Formula  Space group  System  Theory  DOS within ~0.2 eV of E$_{F}$ [states/eV per atom]
Sr$_{4}$MgAg  P4/mmm  in the Ca$_{4}$MgAg lattice  hybrid DFT (HSE06)  0.887